DFT results

| compound | space group | functional | result |
|---|---|---|---|
| tetragonal Ge2ZrSiO6 | P4/mmm | PBE | volume 12.0 Å³/atom |
| monoclinic Sn2GeSiO8 | C2/m | HSE06@PBE | theoretical band gap 3.58 eV |